Simulation summary

HSE06 predicts that Na3GaS3 [P21/c] has an electronic permittivity of 3.59, a refractive index of 1.90, a birefringence of 0.029, a reflectance below the gap of 0.096 and an electronic polarisability of 17.3 Å³ per formula unit.
Experimentally, LaSF (P4/nmm) has a refractive index of 2.06 (at 589 nm, middle principal value). r2SCAN gives LaSF [P63/mmc] an electronic permittivity of 5.21, an ionic permittivity of 14.8, a refractive index of 2.28, a birefringence of 0.050, a reflectance below the gap of 0.153 and an electronic polarisability of 8.21 Å³ per formula unit.